Cl_O at a singly Si-coordinated O dangling-bond site near the amorphous SiO₂/1L-MoS₂ interface, depth in a-SiO₂ = 0.5 Å, relative to interface 1
functional: r2SCAN+rVV10
remark: one site in one model; not checked against measurements
passivation reaction energy (negative if exothermic) exchanging atoms with Cl2 molecules and O2 molecules (Fermi level at mid-gap of monolayer MoS2): -0.64 eV